DFT results

[r2SCAN meta-GGA] tetragonal LuCoBN in P4/nmm: volume = 11 Å³/atom
[PET-OMat-S (machine-learned potential)] monoclinic Sc4ZrTi3In4 in C2/m: volume = 22 Å³/atom
[HSE06 hybrid DFT] Ni7Ge in Fm-3m (remark: doubtful): volume = 11 Å³/atom
[PET-OMat-S (machine-learned potential)] rhombohedral Zn4STe3 in R3m: volume = 27 Å³/atom